V₂Co₃Ni (#65) / r2SCAN meta-GGA (remark: without LO-TO splitting) / ω_max(Γ) 312 cm^-1
KScO₂ (#129) / DFT (PBEsol) (remark: without LO-TO splitting) / ω_max(Γ) 769 cm^-1